[GGA-PBEsol] A15 V3Au [Pm-3n]: unit-cell parameter a = 4.808 Å, density ρ = 10.45 g/cc, average nearest-neighbor distance ⟨dNN⟩ = 2.475 Å [measured: a = 4.88 Å (A15)]
[r²SCAN] B2AsSb [R3m], +1.5% uniaxial strain along [1-100]: unit-cell parameter a = 3.596 Å, lattice parameter c = 17.43 Å, density ρ = 5.619 g/cc, average nearest-neighbor distance ⟨dNN⟩ = 2.125 Å, minimum first-shell coordination distance d_min of As = 2.060 Å, first-shell As bond distance (max.) = 2.184 Å
[HSE] CsPS3 [Immm]: unit-cell parameter a = 7.337 Å, unit cell dimension b = 9.367 Å, lattice parameter c = 9.683 Å, density ρ = 2.596 g/cc, average nearest-neighbor distance ⟨dNN⟩ = 2.358 Å, average S nearest-neighbor distance = 2.027 Å
[r²SCAN] rhombohedral lanthanum iron oxide: unit-cell parameter a = 5.611 Å, lattice parameter c = 13.44 Å, density ρ = 6.599 g/cc, average nearest-neighbor distance ⟨dNN⟩ = 2.088 Å [measured: LaFeO3 (orthorhombic, Pnma): density 6.63 g/cm³]
[r²SCAN] chalcopyrite zinc germanium diphosphide [I-42d]: unit-cell parameter a = 5.447 Å, lattice parameter c = 10.73 Å, density ρ = 4.172 g/cc, average nearest-neighbor distance ⟨dNN⟩ = 2.340 Å, average distance from Ge to its 4 nearest neighbors = 2.334 Å [measured: a = 5.465, c = 10.708 Å (chalcopyrite, single crystal), density 4.17 g/cm³ (chalcopyrite)]
[r²SCAN] Ca3BAsO3 [P63/mmc]: unit-cell parameter a = 5.083 Å, lattice parameter c = 12.13 Å, density ρ = 3.108 g/cc, average nearest-neighbor distance ⟨dNN⟩ = 1.970 Å
[r²SCAN] LuSc3S4F4 [I4mm], +1.5% biaxial strain in the (110) plane: unit-cell parameter a = 5.067 Å, lattice parameter c = 13.46 Å, density ρ = 4.942 g/cc, average nearest-neighbor distance ⟨dNN⟩ = 2.429 Å, minimum first-shell coordination distance d_min of Sc = 2.285 Å, first-shell Sc bond distance (max.) = 2.415 Å
[HSE] Ba2WMoO8 [I-4]: unit-cell parameter a = 5.639 Å, lattice parameter c = 12.77 Å, density ρ = 5.582 g/cc, average nearest-neighbor distance ⟨dNN⟩ = 1.933 Å, average distance from Ba to its 8 nearest neighbors = 2.783 Å
[HSE] YScIn2N4 [P4mm]: unit-cell parameter a = 3.326 Å, lattice parameter c = 9.228 Å, density ρ = 6.824 g/cc, average nearest-neighbor distance ⟨dNN⟩ = 2.258 Å, minimum first-shell coordination distance d_min of Y = 2.339 Å, first-shell Y bond distance (max.) = 2.390 Å
[HSE06+D3] TeAsCl [P63mc], -2.4% uniaxial strain along [1-100]: unit-cell parameter a = 3.806 Å, lattice parameter c = 12.46 Å, density ρ = 4.981 g/cc, average nearest-neighbor distance ⟨dNN⟩ = 2.727 Å, minimum first-shell coordination distance d_min of Te = 2.716 Å, first-shell Te bond distance (max.) = 2.735 Å
[r²SCAN] Rb2CdZnSb2 [P-6m2]: unit-cell parameter a = 4.718 Å, lattice parameter c = 11.14 Å, density ρ = 4.582 g/cc, average nearest-neighbor distance ⟨dNN⟩ = 3.110 Å
[r²SCAN] Ru7Pt [P-6m2]: unit-cell parameter a = 2.712 Å, lattice parameter c = 17.24 Å, density ρ = 13.65 g/cc, average nearest-neighbor distance ⟨dNN⟩ = 2.629 Å
[r²SCAN] B3GaP4 [P3m1]: unit-cell parameter a = 3.337 Å, lattice parameter c = 11.28 Å, density ρ = 3.452 g/cc, average nearest-neighbor distance ⟨dNN⟩ = 2.018 Å
[r²SCAN] La3CuSnSe7 [P63]: unit-cell parameter a = 10.77 Å, lattice parameter c = 6.379 Å, density ρ = 5.970 g/cc, average nearest-neighbor distance ⟨dNN⟩ = 2.585 Å, minimum first-shell coordination distance d_min of Sn = 2.495 Å, first-shell Sn bond distance (max.) = 2.541 Å [measured: a = 10.721, c = 6.277 Å (hexagonal), density 6.1208 g/cm³ (hexagonal, calculated from X-ray cell)]
[r²SCAN] Mg2Zn2S3Te [Amm2]: unit-cell parameter a = 4.017 Å, unit cell dimension b = 8.122 Å, lattice parameter c = 11.47 Å, density ρ = 3.577 g/cc, average nearest-neighbor distance ⟨dNN⟩ = 2.426 Å, minimum first-shell coordination distance d_min of Zn = 2.373 Å
[r²SCAN] InGaNAs [Pmn21]: unit-cell parameter a = 3.760 Å, unit cell dimension b = 6.446 Å, lattice parameter c = 6.180 Å, density ρ = 6.063 g/cc, average nearest-neighbor distance ⟨dNN⟩ = 2.127 Å, average N nearest-neighbor distance = 1.942 Å
[GGA-PBEsol] Ba3CaFe2O9 [P-3m1]: unit-cell parameter a = 5.627 Å, lattice parameter c = 6.997 Å, density ρ = 6.125 g/cc, average nearest-neighbor distance ⟨dNN⟩ = 2.046 Å
[r²SCAN] Co2NiAl [P4/mmm], -1% uniaxial strain along [110]: unit-cell parameter a = 3.412 Å, lattice parameter c = 3.845 Å, density ρ = 7.551 g/cc, average nearest-neighbor distance ⟨dNN⟩ = 2.400 Å, minimum first-shell coordination distance d_min of Al = 2.400 Å, first-shell Al bond distance (max.) = 2.570 Å
[r²SCAN] TiAl3 [P63/mmc]: unit-cell parameter a = 5.530 Å, lattice parameter c = 4.712 Å, density ρ = 3.427 g/cc, average nearest-neighbor distance ⟨dNN⟩ = 2.763 Å [measured: TiAl3 (I4/mmm): density 3.4 g/cm³]
[r²SCAN] Mg4STe3 [Cm], +2% biaxial strain in the (001) plane: unit-cell parameter a = 14.98 Å, unit cell dimension b = 4.515 Å, lattice parameter c = 7.527 Å, density ρ = 3.416 g/cc, average nearest-neighbor distance ⟨dNN⟩ = 2.642 Å, minimum first-shell coordination distance d_min of S = 2.486 Å
[r²SCAN] ZrNbAl4 [F-43m]: unit-cell parameter a = 7.363 Å, density ρ = 4.859 g/cc, average nearest-neighbor distance ⟨dNN⟩ = 2.751 Å, minimum first-shell coordination distance d_min of Nb = 3.053 Å, first-shell Nb bond distance (max.) = 3.188 Å
[HSE] Cu2Ga2Se3S [C2], at 2 GPa: unit-cell parameter a = 12.15 Å, unit cell dimension b = 5.538 Å, lattice parameter c = 5.513 Å, density ρ = 5.360 g/cc, average nearest-neighbor distance ⟨dNN⟩ = 2.331 Å, minimum first-shell coordination distance d_min of S = 2.281 Å
[r²SCAN] dolomite-type SrMgC2O6, +1% biaxial strain in the (0001) plane: unit-cell parameter a = 4.962 Å, lattice parameter c = 16.26 Å, density ρ = 3.333 g/cc, average nearest-neighbor distance ⟨dNN⟩ = 1.494 Å, minimum first-shell coordination distance d_min of Sr = 2.571 Å, first-shell Sr bond distance (max.) = 2.571 Å
[GGA-PBEsol] VAu4 [C2/m]: unit-cell parameter a = 9.069 Å, unit cell dimension b = 3.975 Å, lattice parameter c = 6.407 Å, density ρ = 17.02 g/cc, average nearest-neighbor distance ⟨dNN⟩ = 2.798 Å, conventional unit-cell parameter β = 134.9 degrees